Task: estimate the DFT (r2SCAN) result for Al diffusion along the coincidence interface of Rh(111) with N-terminated TiN(111) (matched at 16:13 surface cells, rotated by 13.9°, TiN strained by -0.4% and -0.4%) (remark: this method missed its lab check; an idealized interface).
Answer: migration barrier of the pair of substitutional Al and a vacancy on Rh sites (along [-101]) 1.47 eV and migration barrier of the pair of substitutional Al and a vacancy on Rh sites (along [1-21]) 1.47 eV

Task: estimate the DFT (PBEsol) result for Al diffusion along the coincidence interface of Rh(111) with Al-terminated α-Al2O3(0001) (matched at 3:1 surface cells, rotated by 30°, Al2O3 strained by -2.2% and -2.2%) (remark: the same calculation in r2SCAN missed its lab check; an idealized interface; the cell's two interfaces act on each other across the thin layer).
Answer: migration barrier of the pair of substitutional Al and a vacancy on Rh sites (along [-101]) 1.63 eV, migration barrier of the pair of substitutional Al and a vacancy on Rh sites (along [1-21]) 1.63 eV, migration barrier of the Al interstitial or interstitialcy (along [-101]) 1.62 eV and migration barrier of the Al interstitial or interstitialcy (along [1-21]) 1.62 eV